Simulation summary

Crystal  Symmetry  System  Theory  Remark  Result
InGaZnO4  P2/m  Fe on Ga's site, Ga and Zn ordered in rows, charge +1, spin 2, about Cs symmetry, nucleus: Ga with 5 O at 1.87 to 2.15 Å, 3.32 Å from the atom with the most spin, mean of 2 alike  r²SCAN on HSE06 geometries  the isotropic part lacks core polarization; in a test radical the isotropic part was over 25% off the all-electron value  isotropic hyperfine parameter a(⁶⁹Ga) 9.40 MHz; axial hyperfine coupling constant b of ⁶⁹Ga (with A∥ = a + 2b) 0.95 MHz
a-Al$_{2}$O$_{3}$ with 7.2 F/nm²  -  full inhibitor layer of (dimethylamino)trimethylsilane (bound by SiMe3(NMe2) → SiMe3(NMe2)*), 1.11 nm² cell, 0.9 molecules per nm²  transition-state theory on r²SCAN+rVV10  this method missed its lab check on layers' densities and losses; one more molecule would fit; one patch of a glass that a learned potential made; the slab has a lower form  log10(k$_{des}$/s⁻¹) for molecular desorption at 150 °C -1.0; log10(k$_{des}$/s⁻¹) for molecular desorption at 250 °C 3.0; log10(k$_{des}$/s⁻¹) for molecular desorption at 350 °C 5.7; log10(k$_{des}$/s⁻¹) for molecular desorption at 450 °C 7.6
iron at the [1$\bar{1}$0] tilt Σ3 (111) symmetric coincidence-site-lattice grain boundary in BCC Mo  -  one solute atom per 0.69 nm²  r2SCAN  not checked against measurements  surface segregation energy from a substitutional site in bulk Mo, solute at its most stable site on either fracture surface (negative if bound) -0.62 eV
W (110), bare  -  reaction [C2H3O2]* + MoF6 → F* + [C2H3O2]MoF5* at a full inhibitor layer of acetic acid (bound by AcOH → C2H3O2* + ½ H2; 7.4 per nm²), 1.48 nm² cell, gas at 10 Pa  transition-state theory on rev-vdW-DF2//r²SCAN+rVV10  not checked against measurements; each molecule is taken to wait as the bound ion; the adsorbed precursor is ionized, so this holds only at about one per cell; with estimated vibrations  k$_{B}$ T² d ln k/dT for the reaction from the adsorbed state at 400 °C 3.56 eV; log10 of the rate constant from the adsorbed state in s⁻¹ at 400 °C -14.7
gas-phase EI fragmentation pathway TiHCl$_{2}$ + e⁻ → TiHCl + Cl⁺ + 2e⁻  -  -  PBE0-D3(BJ)//ωB97X-D3(BJ)  not checked against measurements  0 K thermochemical threshold energy 17.59 eV
bare (0001)-oriented ruthenium surface  -  C atom (bonded to F and 2 C, and to Ru of the surface; C-F 1.38 Å, C-C 1.47 to 1.50 Å, C-surface Ru 2.15 Å) of intact adsorbed hexafluorobutadiene, coverage 0.99 per nm²  PBEsol ΔSCF on r²SCAN+rVV10 geometries  its lab check passed, but had no case like this  C 1s BE (vs. E$_{F}$, one-point calibration to experiment) 285.67 eV
β-Si$_{3}$N$_{4}$(10$\bar{1}$0) slab capped with 4.5 NH$_{2}$/nm² and 4.5 NH/nm²  -  etch step (*N)3Si(NH2) + HF(g) + HF(g) → (*N)2SiF(NH2) + *NH + HF(g) (HF breaking the Si-N back bond, with a second HF as the proton's relay), 1.32 nm² cell  rev-vdW-DF2//r²SCAN+rVV10  not checked against measurements  ΔE (separated reactants → separated products) -0.40 eV; reaction energy E$_{rxn}$ (separated reactants to separated products, best of the sites sampled) -0.77 eV; ΔE (separated reactants → adsorbed products) -1.31 eV
cleavage of the SeH–vinyl bond upon electron attachment to the isolated molecule to give the SeH⁻ anion and C$_{2}$H$_{3}$  -  -  B2GP-PLYP-D3(BJ)//ωB97X-D3(BJ)  not checked against measurements  0 K thermochemical threshold energy 1.01 eV
diamond cubic silicon  Fd$\bar{3}$m  substitutional Tc, charge +1, spin 1, about Td symmetry, nucleus: Tc with 4 Si at 2.41 to 2.42 Å, part of the defect and with the most spin  PBEsol on HSE06 geometries  not checked against measurements; not fully relaxed; another electronic state than HSE06's; not a gapped ground state in this method  quadrupole coupling eQVzz/h of ⁹⁹Tc 0.00 MHz
2H-MoTe2  P63/mmc  Ru on Mo's site  r²SCAN+rVV10  the spin is unsure; a lower state may be missing  unpaired electron count at charge -1 1; Ru site-projected magnetic moment inside the PAW augmentation sphere, defect charge -1 0.28 Bohr magnetons
gas-phase dissociation AlH2(SiMe3) → AlH2 + SiMe3  -  -  r²SCAN-D4//ωB97X-D3(BJ)  not checked against measurements  BDE(0 K) 2.67 eV
Si$_{2}$Cl$_{6}$* → 2 SiCl$_{3}$* on Si-terminated NbSi$_{2}$(10$\bar{1}$2)  -  -  optB88-vdW//rev-vdW-DF2  not checked against measurements  reaction energy relative to isolated adsorbed species, without coadsorbate interactions -1.14 eV
ilmenite-type TbScO3  -  stress-free  HSE06 on r²SCAN+rVV10 geometries  not checked against measurements; the ilmenite-type cell's phonons weren't tested  relative phase energy E − E(perovskite) 236.0 meV per formula unit
gaseous Ru(CO)4(N2)  -  name: tetracarbonyl(dinitrogen)ruthenium  ωB97M-V without VV10//ωB97X-D3(BJ)  not checked against measurements  α$_{iso}$ (static, electronic) 16.8 Å^3
the aqueous cleavage of the Si-Si bond of Si(GeH3)2(OH)-SiH3 (a cluster model of SiGe) by F⁻  -  3 further explicit waters, etchant at 1 mol/L, an alternative to the lowest path found, associative path  LC-ωPBE-D3(BJ)/SMD//B3LYP-D4  this method missed its lab check  Gibbs free energy barrier at 25 °C (largest rise from the reactants or any preceding minimum) 94.8 kJ mol⁻¹
CaPd$_{3}$O$_{4}$  Pm$\bar{3}$n  r2SCAN structure  r2SCAN  it has a gap, or nearly one, in some functional, so may be no metal  ρ₀ × λ, isotropic constant electron mean free path 109 ×10⁻¹⁶ Ω m²
bare (111)-oriented rhodium surface  -  Cl atom (in Cl3Si; bonded to Si) of reacted SiCl4 (split into Cl3Si (on Rh) and Cl (on Rh)), coverage 1.01 per nm²  RPBE ΔSCF on r²SCAN+rVV10 geometries  not checked against measurements; other products may be lower  Cl 2p3/2 binding energy plus the adsorbate-free surface's work function minus the 2p3/2 binding energy of Cl bonded to Si in gaseous SiCl$_{4}$ -2.50 eV
zirconium disilicide  Cmcm  H interstitial, another low site, H next to 1 Si and 2 Zr, 1.47 Å from the nearest ideal Si site  RPBE on rescaled r²SCAN geometries  not checked against measurements  energy above the r2SCAN ground-state configuration (H coordinated by 2 Si and 2 Zr, ZPE not included) 0.03 eV
adsorbed O atom on the bare (100) surface of TaC  -  coverage 0.78 per nm²  rev-vdW-DF2  a bond of the surface opens  minimum O-Ta distance between adsorbate O and surface Ta 1.74 Å
Ca$_{2}$Pd$_{2}$Cd  Immm  r2SCAN structure, axes a < b < c  r²SCAN + Boltzmann transport with a constant mean free path  this method missed its lab check; the bands' parts of the mean Hall coefficient nearly cancel, so unequal scattering could change even its sign  low-field ordinary Hall constant at 295 K for a field applied along the a direction (positive if hole-like) -0.114 ×10⁻¹⁰ m³/C; low-field Hall coefficient R$_{0}$ for H ∥ b at T = 295 K -0.127 ×10⁻¹⁰ m³/C; ordinary Hall coefficient R$_{0}$ in the low-field limit (T = 295 K, H ∥ c, negative for electrons) -0.825 ×10⁻¹⁰ m³/C; orientation-averaged normal Hall coefficient at 295 K (low field, negative for n-type conduction) -0.355 ×10⁻¹⁰ m³/C
Si-Ce co-doped m-ZrO$_{2}$ (P21/c), 6.25 cat% Si and 6.25 cat% Ce  -  stress-free, one quasi-random Zr28Si2Ce2O64 cell  r²SCAN+rVV10  the monoclinic phase is strongly distorted  monoclinic angle β 97.9 degrees; V/N$_{cation}$ 35.35 Å^3
two-atom system of uncharged Mn and Rb in free space  -  lowest electronic state found, relative to the separate atoms  scalar-relativistic Hartree-Fock  not checked against measurements  interaction energy at a separation of 2 Å 6.202 eV; interaction energy at a separation of 2.2 Å 4.086 eV; interaction energy at a separation of 2.4 Å 2.788 eV; interaction energy at a separation of 2.6 Å 1.943 eV; interaction energy at a separation of 2.8 Å 1.348 eV; interaction energy at a separation of 3 Å 0.881 eV
SnO$_{2}$ (P42/mnm) with a substitutional molybdenum concentration of 1.7×10²¹ cm⁻³ (6.25% of the tin positions)  -  periodic array of neutral dopants, at the undoped r2SCAN lattice, no spin-orbit coupling  LAK on r²SCAN geometries  not checked against measurements  computed E$_{g}$ (undoped host) 2.191 eV
V_O + NH complex near the a-SiO$_{2}$/a-InGaZnO$_{4}$ interface  -  1.3 Å into the amorphous InGaZnO4 from interface 1  TASK  one site in one model; one charge is only metastable; the glass itself may hold the carrier; the passivant doesn't stay bonded at the defect; includes a wider rearrangement of the stack; an unsure charge correction; the same calculation in HSE06 missed its lab check  Fermi level above the amorphous InGaZnO$_{4}$ VBM at which charge states +4 and +3 have equal formation energy -0.52 eV
a 5-atom Ag cluster on TiN(111), with a full layer of F in the places of the next N  -  unreacted with the surface  RPBE  the same calculation in r2SCAN+rVV10 missed its lab check; a larger cell may hold a lower, longer shape; the program warned about an electronic state; an idealized termination  energy of the heaped or upright form less the flat-lying form 0.02 eV
an isolated pair of neutral La and Ta atoms  -  lowest electronic state found  scalar-relativistic r²SCAN  -  energy difference ΔE between the second-lowest and lowest electronic configurations found at a separation of 1.5 Å 0.31 eV; energy difference ΔE between the second-lowest and lowest electronic configurations found at a separation of 1.6 Å 0.54 eV; energy difference ΔE between the second-lowest and lowest electronic configurations found at a separation of 1.8 Å 0.50 eV; energy difference ΔE between the second-lowest and lowest electronic configurations found at a separation of 2 Å 0.06 eV; energy difference ΔE between the second-lowest and lowest electronic configurations found at a separation of 2.2 Å 0.49 eV
w-AlN:Dy with Dy at 4.17% of cation sites  -  stress-free, one quasi-random Al46Dy2N48 cell, lowest unconstrained path found for polarization reversal in 48 formula units  r²SCAN+rVV10  4f levels left out  saddle-point volume per cation site 21.69 Å^3; c/a ratio at the transition state 1.616; computed bandgap (at the transition state) 4.11 eV
gas-phase dissociation MoO2(NMe2)⁺ → MoO(NMe2) + O⁺  -  -  ωB97M-V//ωB97X-D3(BJ)  not checked against measurements  dissociation energy D_0 12.21 eV
beta-molybdenum disilicide  P6$_{2}$22  Cu interstitial  DD-RSH-CAM  -  closest copper–silicon distance, charge state +1 2.08 Å
AlCl₃ on unterminated 4H-SiC(112̄0)  -  molecularly adsorbed at 0.93 per nm²  RPBE-D3//r²SCAN+rVV10  the same calculation in r2SCAN+rVV10 missed its lab check; counts from the monomer, though the vapour can be largely dimers  adsorption energy (negative if bound) -3.25 eV
a free-standing (-111) film of 6 cation layers cut from monoclinic (P21/c) HfO2  -  bare, doped with 2 N for O and 1 O vacancy per 44 Å² cell, dopants in the outermost cation layer  PBEsol on r²SCAN+rVV10 geometries  the same calculation in r2SCAN+rVV10 missed its lab check  segregation energy relative to the middle of the film (negative if favorable) -0.486 eV per N
bare Cu2O(111)  -  ordered monolayer of the carboxylic acid C3H6O2 (R-COOH → RCOO* + H*, R = ethyl, H* on a surface anion), 4.84 molecules per nm², 3 per cell  BEEF-vdW on rev-vdW-DF2 geometries  not checked against measurements; a non-stoichiometric surface may be more stable; not every molecule is bonded to the surface; protons moved, so the layer isn't quite the equation's product; includes a rearrangement of the surface  average reaction energy per adsorbate (uncoated surface and gas as reference, negative = favourable) -1.18 eV